Computed values

Within GFN1-xTB (tight binding), WNb$_{3}$S$_{7}$Se [P3m1] (at 3 GPa) is found to have a volume of 15.9 Å^3/atom.
Within SevenNet-0 (machine-learned potential), MgZrO$_{3}$ [Cm] is found to have a volume of 12.5 Å^3/atom.